DFT results

With r2SCAN+rVV10, we obtain for the face-centered cubic Pd(100)/tetragonal WO3(001) interface a minimum distance across the interface d_min of 2.11 Å and a potential step due to the interface dipole of -1.30 eV. With r2SCAN+rVV10, we obtain for the cubic YMg(110)/cubic Y2O3(110) interface a minimum distance across the interface d_min of 2.16 Å and a potential step due to the interface dipole of 2.61 eV.